{"compound": "clean monoclinic HfO2(-111) surface", "system": "surface O atom (bonded to H and 2 Hf; 0.1 Å above the adsorbate-free surface's top heavy atom) beside reacted acetylacetone (enol) (split into C5H7O2 (on Hf) and H (on O)), adsorbed at a surface density of 0.76 × 10¹⁴ per cm²", "method": "PBEsol ΔSCF on r²SCAN+rVV10 geometries", "remark": "its lab check passed, but had no case like this; other products may be lower", "O 1s BE (vs. E_vac of the adsorbate-free surface, one-point calibration to experiment) [eV]": 537.03, "ΔBE(O 1s) vs. the substrate peak [eV]": 1.38}